polar orthorhombic (Pca21) Hf0.5Zr0.5O2, (011) film at -1% biaxial strain, one quasi-random Hf16Zr16O64 cell, single domain, axis 1 the long one and 3 along the polarization as counted from fluorite by r²SCAN+rVV10 => clamped-ion contribution to the piezoelectric constant e33 0.65 C/m², internal-strain term of e33 -2.17 C/m², clamped-ion elastic constant C33 450 GPa
Hg at the Σ5 (210)[001] symmetric tilt grain boundary in fcc Al, substituting on the most compressed Al site, one solute atom per 0.89 nm² by r2SCAN meta-GGA (remark: this method missed its lab check) => E_seg vs. substitutional solute in bulk Al (E_seg < 0: segregation favored) 0.00 eV
a-InGaZnO4 (cooling rate 3 K/ps), Ga atom (bonded to 4 O and 1 H; to 4 O without the defect; 1.88 Å from the defect) at interstitial H (charge -1; as H on metal; nearest metals In at 1.8 Å, Ga at 1.9 Å, Ga at 2.5 Å, Ga at 2.8 Å and In at 3.8 Å) by r2SCAN meta-GGA (remark: not checked against measurements; a learned potential made the glass; usually not the lowest form at this charge; includes a lasting rearrangement of the glass; without the cell's charged background, about 0.2 eV higher per unit of positive charge; with the core hole its sign may differ) => initial-state Ga 1s core-level shift (CLS) from the mean Ga binding energy in the defect-free film 0.29 eV, initial-state ΔBE(Ga 1s) vs. the same atom without the defect -0.28 eV
perovskite SrTiO3 with 1 Al for Ti and 1 Ta for Ti in 8 formula units, lowest arrangement found, stress-free, space group Pm, pseudocubic axes a ≤ b ≤ c by DFT-LDA (remark: not checked against measurements) => unit-cell edge length a 3.844 Å, b-axis length 3.844 Å, c-axis length 3.874 Å, V_f.u. 57.25 Å³, average inter-octahedral bond angle at the shared anions 171.6 °
c-[CCH2CH2CHCHCH2CH2CH]* + O* → c-[CCH2CH2CHCCH2CH2CH]* + OH* on Ir(111) by harmonic transition-state theory on r²SCAN+rVV10//rev-vdW-DF2 (remark: the same calculation in rev-vdW-DF2 missed its lab check on barriers) => base-10 logarithm of the per-site forward rate constant in s⁻¹ at 200 °C and unit coverages 0.1, base-10 logarithm of the per-site forward rate constant in s⁻¹ at 300 °C and unit coverages 2.5, base-10 logarithm of the per-site forward rate constant in s⁻¹ at 400 °C and unit coverages 4.1, lg(k_rev/s⁻¹) at 300 °C, site-normalised, unit coverages -0.5
the gas-phase dissociative ionization e⁻ + LuOF → LuF + O⁺ + 2 e⁻ by r²SCAN-D4//ωB97X-D3(BJ) (remark: not checked against measurements) => E_th (thermochemical, 0 K) 19.35 eV
Co (cobalt metal) (#194), densely packed steps that alternate between A and B on the (0001) facet, average of the two alternating single-layer steps on the unreconstructed stepped (01-14) surface with 4.2 Å wide terraces by r²SCAN+rVV10 on rescaled PBEsol geometries (remark: such dipoles came out smaller than the few measured ones) => dipole moment per step-edge period μ_step (positive for a work function decrease) 0.171 D
CdS (cadmium monosulfide) (#186), Br_S at the (0001) I2 stacking fault, q = +1 by r2SCAN meta-GGA => bromine Bader net charge at the nearest site to the fault plane -0.59 e, nearest-neighbor distance of Br on the site nearest the fault plane 2.858 Å, bromine Bader net charge away from the fault (bulk-like site) -0.59 e, nearest-neighbor distance of Br far from the fault 2.856 Å
the fourth transition state in the aqueous cleavage of the Si-N bond of SiF3-N(SiH3)2 (a cluster model of silicon nitride) by HO2⁻ (keeping its O-O bond), 3 further explicit waters, etchant at 1 mol/L, associative path; at this point: Si-N breaks by B3LYP-D4/C-PCM => d(Si–N) for the bond to the leaving group 2.517 Å, imag. freq. (abs. value) 98 cm-1
gas-phase dissociation ZnMe(OtBu) → ZnMe + OtBu by r²SCAN-D4//ωB97X-D3(BJ) (remark: not checked against measurements) => BDE(0 K) 3.68 eV
fluorinated alpha-Al2O3(0001), 10.2 F/nm², reaction Al* + F* + Hhfac(g) → Al(hfac)* + HF(g) at a top Al atom (originally bonded to 3 F and 3 O), with surface reconstruction, 1.37 nm² surface cell by rev-vdW-DF2//r²SCAN+rVV10 (remark: not checked against measurements; the starting site has a lower form; the surface has many rebuilt forms, and lower ones may exist) => energy of reaction for ligand uptake -0.89 eV
bare Pt(111), reaction MoO2Cl* → MoO2* + Cl* (further dissociation; following MoO2Cl2 → MoO2Cl* + Cl*; the grafted Mo is bonded to three Pt of the surface), 1.07 nm² cell by transition-state theory on r²SCAN+rVV10 (remark: not checked against measurements; its electronic state is in doubt) => log10[k(100 °C)/s⁻¹] 3.4, log10[k(200 °C)/s⁻¹] 5.4, log10[k(300 °C)/s⁻¹] 6.7, log10[k(400 °C)/s⁻¹] 7.6
clean (11-20)-oriented GaN surface, reaction In(CH3)3(g) → In(CH3)2* + CH3* (dissociative adsorption; In(CH3)2 goes to the N atom and CH3 to the Ga atom) at two bonded surface atoms (bare Ga and bare N), 1.14 nm² surface cell by RPBE//r²SCAN+rVV10 (remark: not checked against measurements) => adsorption energy before reaction, E(adsorbed) − E(separated) -0.36 eV, reaction energy from separated reactants to product -0.69 eV
Al-decorated (10-11)[1-210] symmetric tilt grain boundary in hcp Ru, substitutional at Ru site, 7.6 solute atoms/nm² by PBEsol + Landauer transport (remark: the same calculation in r2SCAN missed its lab check on pure metals' clean boundaries; may not be converged) => added area-specific resistance vs. the undoped boundary 0.26 fΩ m², specific resistance 0.543 fΩ m², mean electron reflection probability 46.8 %, specific Landauer conductance (per unit area) 0.8612 ×10¹⁵ S/m²
antimony-doped silicon (Fd-3m) with a substitutional dopant concentration of 2.3×10²⁰ cm⁻³ (0.463 at.%), periodic neutral impurities, r2SCAN lattice of the undoped host, spin-orbit coupling neglected by LAK on r²SCAN geometries (remark: the same calculation in HSE06 missed its lab check) => electron effective mass from the plasma frequency (undoped host, rigid bands, same n) 0.317 m0, unscreened plasma energy E_p for an equal density of conduction electrons in the frozen band structure of the undoped crystal 0.999 eV
3-layer stack of GaSe in AbbA BccB AbbA stacking, atomic planes listed from the bottom, A/B/C for anions and a/b/c for cations by HSE06-D3(BJ) on r²SCAN+rVV10 geometries (remark: not checked against measurements) => dipole potential step (upper vacuum relative to lower vacuum) 0.0 mV, OOP 2D polarization (positive when pointing up) 0.000 pC/m